We ran r2SCAN on Ni2Zn11 (I-43m) and found that its bare conduction-electron plasma energy Ep is 4.62 eV, its energy of the lowest plasmon mode is 13.05 eV, its localised surface plasmon Q factor (−ε1/ε2) for 633 nm light is 0.20, its solar absorptance of an opaque sample is 35 %, its visible transmittance T_vis at a film thickness of 10 nm is 12 % and its average imaginary part of the interband relative permittivity (800–2500 nm) is 40. When full-Heusler Fe2GaTa is calculated with r2SCAN, the average Bader charge of Fe is -0.37 e, the average Bader charge of Ta is 0.86 e and the average Bader charge of Ga is -0.11 e. We ran r2SCAN+rVV10 on BaFe2Se3 (Pmc21) and found that its stiffness coefficient c44 is 22.6 GPa, its stiffness coefficient c55 is 19.1 GPa and its stiffness coefficient c66 is 24.5 GPa. We ran r2SCAN+rVV10 on La2MnSe5Sn (Cmc21) and found that its magnitude of the Mn spin magnetic moment with spin-orbit coupling is 4.09 Bohr magnetons. We ran r2SCAN on Co2In3Y3 (Amm2) and found that its maximum spin moment within an atomic sphere is 1.55 Bohr magnetons and its energy difference E_non-AM − EAM between the most stable non-altermagnetic and altermagnetic orders is -33 meV per magnetic atom. When Au3MnTe4 (P-43m) is calculated with r2SCAN+rVV10, the mean Bader basin volume V_Bader of Mn is 13.3 Å3, the mean Bader basin volume V_Bader of Au is 25.4 Å3 and the mean Bader basin volume V_Bader of Te is 30.7 Å3. When hexagonal diplatinum silicide is calculated with r2SCAN, the L* (CIELAB colour) is 81, the CIE a* is -2, the CIE b* is 3 and the chroma (C*ab) is 4. When Ga2Nb3Ti (Cmmm) is calculated with r2SCAN, the bare conduction-electron plasma energy Ep is 3.74 eV, the minimum unscreened ħω_p over polarizations is 3.14 eV, the energy of the lowest plasmon mode is 18.65 eV, the solar absorptance of an opaque sample is 39 %, the visible transmittance T_vis at a film thickness of 10 nm is 21 % and the spectral width of the hyperbolic regime is 0.00 eV. When CsCuPuTe3 (Cmcm) is calculated with HSE06 (remark: HSE06 closes the semilocal gap, though in our runs on magnetic salts it nearly always widened so narrow a gap, so its electrons may have settled in another state), the calculated band gap is 0.00 eV. We ran r2SCAN+rVV10 on Ba2BeNpSe5 (Cmc21) and found that its E_f is -1.81 eV/atom. When Al3Sc4Zn (R-3m) is calculated with r2SCAN (remark: metallic, and in good metals electrons carry most of the heat), the electronic part of the thermal conductivity at 300 K derived from the electrical resistivity via the W–F law is 40 W/m-K, the bulk/shear modulus ratio is 1.71, the compressional wave velocity is 6.42 km s⁻¹, the vt is 3.68 km s⁻¹, the average sound velocity is 4.09 km s⁻¹, the Debye temperature is 456 K and the minimum lattice thermal conductivity is 1.1 W/m-K. We ran r2SCAN+U on AgCo(SO4)2 (C2/m) and found that its occupation n_4d per Ag atom is 9.5, its centre of gravity of the occupied Ag 4d states with respect to the Fermi energy is -2.73 eV, its occupation n_3d per Co atom is 7.1, its centre of gravity of the occupied Co 3d states with respect to the Fermi energy is -2.69 eV, its occupation n_3p per S atom is 1.2 and its centre of gravity of the occupied S 3p states with respect to the Fermi energy is -7.02 eV.